Calculated properties

InAuPd4(100) slab (space group C2/m), t_film = 4.2 Å | MGGAC | electronic DOS in a window of about ±0.2 eV centered on the Fermi energy: 0.700 states/eV per atom
Al5Pt4Rh(101) slab (space group P4/m), t_film = 11.3 Å | r2SCAN | electronic DOS in a window of about ±0.2 eV centered on the Fermi energy: 0.360 states/eV per atom
SrBa(001) slab (space group Fd-3m), t_film = 9.6 Å | r2SCAN (remark: doubtful) | electronic DOS in a window of about ±0.2 eV centered on the Fermi energy: 1.447 states/eV per atom
Ni2FeMn (space group R3m) | optPBE-vdW (remark: doubtful) | electronic DOS in a window of about ±0.2 eV centered on the Fermi energy: 1.374 states/eV per atom | ⟨v_F⟩: 2.645 10⁵ m/s | degree of spin polarisation around E_F: -4.26 % | maximum local spin moment: 1.068 μB
Ca2YAu3 (space group Cmmm) | HSE06 | electronic DOS in a window of about ±0.2 eV centered on the Fermi energy: 0.538 states/eV per atom
AlPtCa(100) slab (space group Pnma), t_film = 10.6 Å | r²SCAN+D3(BJ)-ATM+SOC (remark: doubtful) | electronic DOS in a window of about ±0.2 eV centered on the Fermi energy: 0.566 states/eV per atom
CrLi2NaO4(100) slab (space group I-42m), t_film = 10.0 Å | PBEsol | electronic DOS in a window of about ±0.2 eV centered on the Fermi energy: 0.428 states/eV per atom | degree of spin polarisation around E_F: 99.99 % | maximum local spin moment: 0.885 μB
TaHfSi(100) slab (space group P4/nmm), t_film = 9.5 Å | HISS | electronic DOS in a window of about ±0.2 eV centered on the Fermi energy: 0.613 states/eV per atom
AlSc5Mg4(110) slab (space group P4/mmm), t_film = 9.9 Å | r2SCAN | electronic DOS in a window of about ±0.2 eV centered on the Fermi energy: 1.247 states/eV per atom
Ni4ScMg3(110) slab (space group P4/mmm), t_film = 6.5 Å | HSE06 | electronic DOS in a window of about ±0.2 eV centered on the Fermi energy: 0.380 states/eV per atom
IrAg2CuAl4 (space group P3m1) | r²SCAN-L | electronic DOS in a window of about ±0.2 eV centered on the Fermi energy: 0.237 states/eV per atom
Cd5S3Se2(100) slab (space group Immm), t_film = 5.8 Å | r2SCAN | electronic DOS in a window of about ±0.2 eV centered on the Fermi energy: 0.229 states/eV per atom
MnCrV4 (space group P4/mmm) | PBEsol | electronic DOS in a window of about ±0.2 eV centered on the Fermi energy: 0.834 states/eV per atom | modulus of rigidity (Hill average): 60.97 GPa | Young's modulus E in the Hill approximation: 168.1 GPa | c11: 403.5 GPa | c12: 152.8 GPa | c13: 146.6 GPa
Cu3Zn (space group Pm-3m), (111) surface, 6.3 Å film | MVS (remark: doubtful: the k-mesh, or the interpolation on it, may be too coarse) | electronic DOS in a window of about ±0.2 eV centered on the Fermi energy: 0.372 states/eV per atom
CrB-type yttrium monosilicide (space group Cmcm) | v2-sregTM | electronic DOS in a window of about ±0.2 eV centered on the Fermi energy: 0.515 states/eV per atom | ⟨v_F⟩: 4.359 10⁵ m/s
GaNiPt4(010) slab (space group Cmmm), t_film = 11.1 Å | BLYP | electronic DOS in a window of about ±0.2 eV centered on the Fermi energy: 0.911 states/eV per atom | degree of spin polarisation around E_F: -32.95 % | maximum local spin moment: 0.693 μB
SnAuNiSb(11-20) slab (space group P3m1), t_film = 4.1 Å | r2SCAN | electronic DOS in a window of about ±0.2 eV centered on the Fermi energy: 0.545 states/eV per atom
InCuAu, thin film exposing the (001) face, approximately 14 Å thick, indexed in the ordered unit cell, with Al on the outermost In sites | HSE06 (remark: doubtful) | electronic DOS in a window of about ±0.2 eV centered on the Fermi energy: 0.272 states/eV per atom
CrRh2, (001) film, about 11 Å thick | PBEsol | electronic DOS in a window of about ±0.2 eV centered on the Fermi energy: 1.168 states/eV per atom | degree of spin polarisation around E_F: 39.36 % | maximum local spin moment: 2.679 μB
Sn6MgBa2(10-10) slab (space group P-3m1), t_film = 12.0 Å | r²SCAN+rVV10+SOC (remark: doubtful) | electronic DOS in a window of about ±0.2 eV centered on the Fermi energy: 0.360 states/eV per atom
Zr5MnSb2 (space group I4/mcm), (100) surface, 11.0 Å film | r2SCAN | electronic DOS in a window of about ±0.2 eV centered on the Fermi energy: 0.727 states/eV per atom | degree of spin polarisation around E_F: 19.02 % | maximum local spin moment: 1.942 μB
Sc6Si2C (space group Fm-3m) | r2SCAN | electronic DOS in a window of about ±0.2 eV centered on the Fermi energy: 0.962 states/eV per atom
In2Mg2Ca2Ba(11-20) slab (space group R-3m), t_film = 7.6 Å | r2SCAN | electronic DOS in a window of about ±0.2 eV centered on the Fermi energy: 0.919 states/eV per atom
V2Sc(110) slab (space group I4/mmm), t_film = 9.0 Å | PBEsol | electronic DOS in a window of about ±0.2 eV centered on the Fermi energy: 1.366 states/eV per atom
Sn2ZnPdSr, thin film exposing the (100) face, approximately 9 Å thick, indexed in the ordered unit cell, with Au on the outermost Pd sites | HSE12s+SOC | electronic DOS in a window of about ±0.2 eV centered on the Fermi energy: 0.411 states/eV per atom
Rh3Ir(111) slab (space group Pm-3m), t_film = 4.4 Å | PBEsol | electronic DOS in a window of about ±0.2 eV centered on the Fermi energy: 1.590 states/eV per atom
Mg2Pt4Pd2B (space group I4/mmm), (101) surface, 13.9 Å film | r²SCAN+rVV10 (remark: doubtful) | electronic DOS in a window of about ±0.2 eV centered on the Fermi energy: 0.460 states/eV per atom
Sc2YTe4 (space group C2/m) | LDA | electronic DOS in a window of about ±0.2 eV centered on the Fermi energy: 0.522 states/eV per atom
GaZnMg4(110) slab (space group P4/mmm), t_film = 6.9 Å | r²SCAN+rVV10 (remark: doubtful) | electronic DOS in a window of about ±0.2 eV centered on the Fermi energy: 0.450 states/eV per atom
tin sesquiselenide (space group R-3m), 2D sheet, 2-layer slab | r²SCAN+D3(BJ) | electronic DOS in a window of about ±0.2 eV centered on the Fermi energy: 0.341 states/eV per atom
Ca6GaAl (space group I4/mmm), (100) surface, 5.2 Å film | HSE06 (remark: doubtful) | electronic DOS in a window of about ±0.2 eV centered on the Fermi energy: 0.656 states/eV per atom
Ga2TiZr2(100) slab (space group P4/mbm), t_film = 3.5 Å | r²SCAN+SOC | electronic DOS in a window of about ±0.2 eV centered on the Fermi energy: 0.775 states/eV per atom | maximum local spin moment: 1.453 μB | maximum absolute m_orb over all atomic sites: 0.033 μB